Calculated properties

1. Mn2Fe7Si3 [P21/m], (100) surface: r²SCAN surface energy γ 2.19 J m-2
2. (100)-oriented Hg$_8$AlSbSi$_2$Te$_{16}$ surface [P-4, #81]: r²SCAN+rVV10 (remark: perhaps lowered by a distortion) surface energy γ 0.36 J m-2
3. Sc5Os4In [P4/m], (210) surface: r²SCAN surface energy γ 2.08 J m-2
4. (10-1)-oriented Ba$_4$P$_2$S surface [Cc, #9]: r²SCAN+rVV10 (remark: may be polar) surface energy γ 0.73 J m-2
5. (111)-oriented L21 Co$_2$ZrAl surface: r²SCAN surface energy γ 2.50 J m-2
6. (110)-oriented ordered Na$_{0.875}$Li$_{0.125}$ surface [P4/nmm, #129]: r²SCAN surface energy γ 0.25 J m-2
7. Ag4Co3ReTe16 [P-1], (100) surface: r²SCAN+rVV10 surface energy γ 0.51 J m-2
8. (010)-oriented Y$_2$MgNiO$_6$ surface [P2$_1$/c, #14], treated as non-magnetic: r²SCAN surface energy γ 1.67 J m-2
9. (100)-oriented CdSnO$_2$(OH)$_2$ surface [Cm, #8]: r²SCAN (remark: may be polar) surface energy γ 0.60 J m-2
10. (111)-oriented Hf$_4$Ir$_2$Pd$_2$Sn$_2$SbAs surface [Pm, #6]: r²SCAN surface energy γ 1.32 J m-2
11. (211)-oriented ordered Sn$_{0.875}$Ge$_{0.125}$O$_2$ surface [Immm, #71]: r²SCAN surface energy γ 1.58 J m-2
12. (011)-oriented Li$_2$Nd$_2$Ge$_3$ surface [Cmcm, #63]: r²SCAN surface energy γ 1.01 J m-2